single Re adatom on clean α-Al2O3(0001) by r²SCAN+rVV10 -> dTS(ad–O), shortest, lowest-barrier hop 2.38 Å, adatom height at the transition state of the easiest hop, relative to the clean surface's outermost atom 1.97 Å, Bader charge at the transition state for the most favourable hop 0.03 e, absolute Hirshfeld spin moment of the adatom at the saddle point of the easiest hop 4.77 μB
a single Ga adatom on bare MgO(100) by r²SCAN+rVV10 -> dTS(ad–O), shortest, lowest-barrier hop 2.56 Å, adatom height at the transition state of the easiest hop, relative to the clean surface's outermost atom 2.18 Å, Bader charge at the transition state for the most favourable hop -0.08 e, absolute Hirshfeld spin moment of the adatom at the saddle point of the easiest hop 0.62 μB
single Zr_ad on TiN(111) + 1 ML O (adlayer at the next N lattice positions) by r²SCAN+rVV10 (remark: an idealized termination) -> dTS(ad–O), shortest, lowest-barrier hop 1.97 Å, adatom height at the transition state of the easiest hop, relative to the clean surface's outermost atom 1.19 Å, Bader charge at the transition state for the most favourable hop 1.99 e, absolute Hirshfeld spin moment of the adatom at the saddle point of the easiest hop 0.39 μB